DFT results

LiFeCl4(1 0 0) slab (space group I-4, tetragonal), d_slab = 8.4 Å by GGA-PBEsol => maximum site-projected spin moment 3.673 μ_B
CrAg8(0 0 1) slab (space group I4/mmm, tetragonal), d_slab = 8.1 Å by HSE => maximum site-projected spin moment 4.411 μ_B